non-crystalline Si$_3$N$_4$ with 4.3 surface NH$_2$ and 4.3 surface NH per square nanometer, reaction N-H* + Mo(NtBu)2(NMe2)2 → N-Mo(NtBu)2(NMe2)* + HNMe2 (Mo(NtBu)2(NMe2)2 = bis(tert-butylimido)bis(dimethylamido)molybdenum) at a full inhibitor layer of acetic acid (bound by AcOH + NH2* → C2H3O2* + NH3; 4.3 per nm²), lateral cell area 1.16 nm², under 10 Pa of gas by transition-state theory on HSE06-D3(BJ)//r2SCAN+rVV10 (remark: not checked against measurements; an unconfirmed saddle; crowded by its periodic images; its edge-sharing tetrahedra may be unusually reactive; one patch of a glass that a learned potential made; the slab has a lower form; with estimated vibrations) → Arrhenius activation energy for reaction from the adsorbed state (250 °C) 2.34 eV, log10[k(250 °C)/s⁻¹] for the adsorbed precursor state reacting -11.9
amorphous Al$_2$O$_3$ with 7.2 OH per 100 Å² of surface, reaction [C5H9O2]* + Mo(CO)6 → [C5H9O2]Mo(CO)5* + CO at a full inhibitor layer of pivalic acid (bound by tBuCOOH + OH* → C5H9O2* + H2O; 3.6 per nm²), less one molecule per cell,, lateral cell area 1.11 nm², under 10 Pa of gas by transition-state theory on r2SCAN+rVV10 (remark: not checked against measurements; one patch of a glass that a learned potential made; the slab has a lower form; with estimated vibrations) → Arrhenius activation energy for reaction from the adsorbed state (250 °C) 1.67 eV, log10 of the prefactor of the reaction from the adsorbed state in s⁻¹ at 250 °C 12.3, log10[k(250 °C)/s⁻¹] for the adsorbed precursor state reacting -3.8, log10 of the reverse rate constant in s⁻¹ at 250 °C 7.8, k$_B$ T² d ln k$_{des}$/dT for the gaseous product at 250 °C 0.31 eV, log₁₀ of the Arrhenius prefactor for desorption of the gaseous reaction product, in s⁻¹, at 250 °C 15.7
amorphous SiO$_2$ with 4.1 OH per 100 Å² of surface, reaction O-H* + MoO2Cl2 → O-MoO2Cl* + HCl at a full inhibitor layer of HCOOH (bound by HCOOH + OH* → CHO2* + H2O; 4.1 per nm²), less one molecule per cell,, lateral cell area 1.45 nm², under 10 Pa of gas by transition-state theory on ωB97M-V//r2SCAN+rVV10 (remark: not checked against measurements; one patch of a glass that a learned potential made; the slab has a lower form; with estimated vibrations) → Arrhenius activation energy for reaction from the adsorbed state (400 °C) 1.34 eV, log10[k(400 °C)/s⁻¹] for the adsorbed precursor state reacting 3.2, log10 of the reverse rate constant in s⁻¹ at 400 °C 9.0, k$_B$ T² d ln k$_{des}$/dT for the gaseous product at 400 °C 0.36 eV, log10 k$_{des}$ (k$_{des}$ in s⁻¹) for the gaseous product at 400 °C 13.1, decadic logarithm of the reaction probability per incident molecule at 400 °C -6.9
hydroxylated monoclinic ZrO$_2$(-111) facet bearing 4.5 bridging OH groups per square nanometer, reaction O-H* + SiMe2(NMe2)2 → O-SiMe2(NMe2)* + HNMe2 (SiMe2(NMe2)2 = bis(dimethylamino)dimethylsilane), lateral cell area 1.33 nm², under 10 Pa of gas by transition-state theory on r2SCAN+rVV10 (remark: this method missed its lab check on sticking probabilities; includes a rearrangement of the surface) → Arrhenius activation energy for reaction from the adsorbed state (250 °C) 1.03 eV, log10 of the prefactor of the reaction from the adsorbed state in s⁻¹ at 250 °C 13.6, log10[k(250 °C)/s⁻¹] for the adsorbed precursor state reacting 3.6